Calculated properties

compound	symmetry	system	functional	remark	result
V5Ir4Pt	P4/mmm	(101) surface, 10.7 Å film	optB88-vdW	doubtful: it includes the strain energy of another functional's geometry	E$_{surf}$ 2.86 J/m²
Bi2Te3-type indium sesquitelluride	R$\bar{3}$m	Ta substituting for In, with 12.5% tantalum	MS1	-	electronic DOS in a window of about ±0.4 eV centered on the Fermi energy 0.285 states/eV per atom